Simulation summary

PtNbS2Se2 (C2/m), cell parameters taken from VPtS2Se2
functional: DFT-LDA
density of states within about 0.2 eV of the Fermi level: 0.624 states/eV per atom

Cd3SnSe2Te2 (P4mm)
functional: r2SCAN meta-GGA
density of states within about 0.2 eV of the Fermi level: 0.172 states/eV per atom